Computed values

Crystal  Symmetry  System  Method  Theoretical bandgap [eV]
Sr3Zr2TiO9  Cmmm  +1.5% shear strain between [010] and [100]  GGA-PBEsol  2.5